Calculated properties

According to DFT (PBEsol), Li3PdTl2 intermetallic (space group P4/mmm) has a lowest principal resistivity ρ_min at room temperature (phonon scattering only) of 10.61 μΩ-cm, an electrical resistivity anisotropy ratio (max/min) of 1.43, a phonon contribution to the electrical resistivity at 77 K (Ziman formula) of 2.47 μΩ-cm, a relative temperature coefficient of the electron-phonon resistivity, d(ln ρ)/dT, at room temperature of 0.35 % per K, a τ_Drude(300 K) of 8.3 fs and a plasma frequency (PBEsol) of 7.09 eV. According to DFT (PBEsol), calcium nitride (Ca5N) (space group P-3m1) has a lowest principal resistivity ρ_min at room temperature (phonon scattering only) of 13.35 μΩ-cm, an electrical resistivity anisotropy ratio (max/min) of 3.75 and a 300 K nanowire resistivity for a square cross section 8 nm on a side of 29.3 μΩ-cm.